Crystal  Space group  System  Functional  Calculated band gap [eV]  measured
NaGeBiTe3  P3m1  (11-20) surface, 6.5 Å film  HSE06 hybrid DFT  1.05  -
Y₂NiZn  P4/mmm  -  HISS  0.00  -
Fe₂Ga₈AlIn  I4/m  -  r2SCAN meta-GGA  0.00  -
Si₄C  R-3m  -  AM05  0.00  Si0.8C0.2 (alloy, amorphous): band gap = 2.0 eV (film, plasma-deposited from SiH4 and C2H4)
Pt₂Sn₂MoWS₁₂  C2  -  evGW0@r2SCAN  0.58  -
Rb₂ZrBr₆  -  film, in (111) orientation,, film thickness ~12 Å, plane indexed on the ordered lattice, K replacing the outermost Rb atoms  HSE06 hybrid DFT  3.94  -
YPtGa₄ (110) surface  Cmcm  film thickness 8.1 Å  HSE06 hybrid DFT  0.00  -
Ga₂AsSb  Pmn2₁  -  DFT (PBEsol)  0.00  GaAs0.5Sb0.5 (alloy, F-43m): band gap = 0.81 eV
orthorhombic gersdorffite (NiAsS)  -  (100) facet, film thickness 11.2 Å  HSE12s  0.00  -
MgMnCu₂S₄  I-42m  -  DFT (PBEsol)  0.00  -
antifluorite Mg₂C (111) surface  -  film thickness 9.4 Å  LDA (VWN)  0.69  -
Co₄Fe₄Pd₃PtNi₄  C2/m  -  HSE06 hybrid DFT  0.00  -
Cs₂SeF₄Cl₂ (101) surface  I4/m  film thickness 17.4 Å  HSE06 hybrid DFT  4.00  -
YRh2Ga2  P4/nmm  -  BEEF-vdW  0.00  -
NaCl-type SnTe  -  -  HSE06 hybrid DFT  0.18  band gap = 0.18 eV (NaCl type, at L)
Pt₃AgCu₈  -  film, in (001) orientation,, around 13 Å thick, {111} surface in the parent cubic setting, substitutional Ni on the outermost Cu sites  r2SCAN meta-GGA  0.00  -
WPd₃ (100) surface  Pmmn  film thickness 4.5 Å  HSE06 hybrid DFT  0.00  -
Lu₃ScNi₂Ga₂  I4mm  -  r2SCAN meta-GGA  0.00  -
Cd₃Y₃Au₂Ag  P-62m  -  HSE06 hybrid DFT  0.00  -
Zr4NbC4  -  (001) film, about 9 Å thick (on the ordered crystal's own axes)  r2SCAN meta-GGA  0.00  -
SnGe₄SSe₄ (11-20) surface  R3m  film thickness 3.9 Å  GW (G0W0@r2SCAN)  2.31  -
Mo₃Zn₂N  P4₁32  -  DFT-LDA  0.00  -
Sb₄S₂SeTe₃  Cm  -  r2SCAN+rVV10  0.72  -
Y2ScAg  P4/mmm  -  EV93  0.00  -